Calculated properties

crystal	system	method	remark	net Ni growth per cycle (400 °C) [atoms/nm²]	net Si growth per cycle (400 °C) [atoms/nm²]
thermal ALD of NiSi on Ni/Si-terminated NiSi(010) (axes b < a < c) from Ni(dmap)2, then Si2H6	doses: 10 Pa for 2 s then 100 Pa for 10 s, with 5 s purges, dmap: 1-dimethylamino-2-propoxide	a mean-field microkinetic model on optB88-vdW//rev-vdW-DF2 (worse than guessing on published processes)	this model missed its lab check; growth from the precursor alone may be false; the precursor already loosens a ligand as it lands; the model has no sink for the precursor's carbon, so any that stays limits growth; saturation is unsure, as dense layers rebuild the surface; unlimited, CVD-like growth from an endless supply of gas, off the film's composition, with solid SiO2 favoured	54	110